Calculated properties

P substituting for Se (site 2 of 2) in epsilon-InSe in P-6m2 (1 in 16) was studied in DFT (LDA) (remark: doubtful: it includes the strain energy of another functional's geometry), where its energy of substitution equals 1.5 eV. B(Si) in 3C-SiC in #216 (1 in 27) was studied in DFT (LDA), where its energy of substitution equals 2.5 eV.